Calculated properties

Q: What does GGA-PBEsol give for a W2MoSi6(1 0 0) slab (C2/m, no. 12) (17.6 Å thick film)?
A: The surface energy γ is 2.74 J/m2.

Q: What does rVV10 give for ScGe2SbTe5 (P3m1)?
A: The elastic stiffness coefficient c44 is 25.67 GPa and the Poisson's ratio (Voigt–Reuss–Hill average) is 0.279.

Q: What does SevenNet-l3i5 (machine-learned potential) give for a neutral C interstitial in L10 NiFe (P4/mmm) (under -4.5% of biaxial strain in the (001) plane, 32-atom cell, Fe-rich)?
A: The formation energy E_f is 1.01 eV.

Q: What does r2SCAN+D3(BJ) give for Al3Ga3As4P2 (Cm, no. 8)?
A: The electron effective mass m* is 0.19 m₀.

Task: estimate the PET-OMat-S (machine-learned potential) result for a neutral Si-on-Ta antisite (Si_Ta) (site 2 of 2) in Ta3NbSi4C8 (I-4m2, no. 119) (supercell size: 32 atoms, reference: pure elements).
Answer: formation energy E_f -0.73 eV

Q: What does GGA-PBEsol give for a (110)-cut slab of CuGaAl (~8 Å thick, outermost Al replaced by Si)?
A: The theoretical band-gap energy is 0.00 eV.

Task: estimate the PBE+D3(BJ) result for MnReS4 (P-1).
Answer: hole effective mass m_h* harmonically averaged over directions 1.328 m₀

Q: What does r²SCAN give for a NaCdSb(0 1 0) slab (Pnma, no. 62) (9.4 Å thick film)?
A: The surface energy γ is 0.42 J/m2.